{"formula": "AuF3", "sg": "P6_322", "xc": "DFT (r2SCAN)", "remark": "doubtful", "frequency of the lowest Γ-point optical mode (negative values denote imaginary frequencies) [cm^-1]": -118.9}
{"formula": "Li4MgN2", "sg": "R-3m", "xc": "PET-OMat-S (machine-learned potential)", "frequency of the lowest Γ-point optical mode (negative values denote imaginary frequencies) [cm^-1]": 182.2}
{"formula": "PbB2SiO6", "sg": "R-3", "case": "on the lattice of PbB2GeO6", "xc": "DFT-PBEsol", "frequency of the lowest Γ-point optical mode (negative values denote imaginary frequencies) [cm^-1]": 70.12, "average high-frequency dielectric constant": 3.960, "isotropically averaged refractive index n(λ → ∞)": 1.990, "double refraction (ne − no)": -0.055}
{"formula": "Mg5S4Te", "sg": "I-4m2", "case": "+1.5% biaxial strain in the (001) plane", "xc": "DFT-PBEsol", "frequency of the lowest Γ-point optical mode (negative values denote imaginary frequencies) [cm^-1]": 50.07}
{"formula": "InAlPSb", "sg": "R3m", "case": "+1.2% uniaxial strain along [1-100]", "xc": "DFT-PBEsol", "remark": "doubtful: differences from other cells or methods may come from unequal k-meshes, smearings or other settings", "frequency of the lowest Γ-point optical mode (negative values denote imaginary frequencies) [cm^-1]": 30.14}
{"formula": "B3N2As", "sg": "R32", "xc": "GFN1-xTB (tight binding)", "remark": "doubtful: it relaxed to a cell whose proportions differ from the given one's by over 8%", "frequency of the lowest Γ-point optical mode (negative values denote imaginary frequencies) [cm^-1]": 31.43}
{"formula": "Al5GaN6", "sg": "P3m1", "case": "uniaxial strain ε = -1% along [0001]", "xc": "DFT-PBEsol", "frequency of the lowest Γ-point optical mode (negative values denote imaginary frequencies) [cm^-1]": 95.96, "mean phonon thermal conductivity κph at a temperature of 300 K [W m⁻¹ K⁻¹]": 132.2, "300 K lattice thermal conductivity (LTC) transverse to the c axis [W m⁻¹ K⁻¹]": 169.0, "lattice thermal conductivity (κxx + κyy + κzz)/3 at 300 K with one isotope per element [W m⁻¹ K⁻¹]": 136.3}
{"formula": "2H-Te2W", "sg": "P6_3/mmc", "case": "(0001) biaxial strain, ε = +0.8%", "xc": "rVV10", "frequency of the lowest Γ-point optical mode (negative values denote imaginary frequencies) [cm^-1]": 20.93}
{"formula": "Hg5MgSe4Te2", "sg": "P3m1", "case": "keeping the MgCd5Se4Te2 lattice", "xc": "PET-OMat-S (machine-learned potential)", "frequency of the lowest Γ-point optical mode (negative values denote imaginary frequencies) [cm^-1]": 13.67}
{"formula": "CoAlO3", "sg": "R-3", "case": "on the lattice of TiAlO3", "xc": "DFT (r2SCAN)", "frequency of the lowest Γ-point optical mode (negative values denote imaginary frequencies) [cm^-1]": 254.8}
{"formula": "NbW3", "sg": "Immm", "case": "external pressure of 4 GPa", "xc": "DFT-PBEsol", "frequency of the lowest Γ-point optical mode (negative values denote imaginary frequencies) [cm^-1]": 155.7}
{"formula": "Cd6O8Zr", "sg": "Fm-3m", "xc": "PBEsol+U+D3(BJ)-ATM", "frequency of the lowest Γ-point optical mode (negative values denote imaginary frequencies) [cm^-1]": 53.11}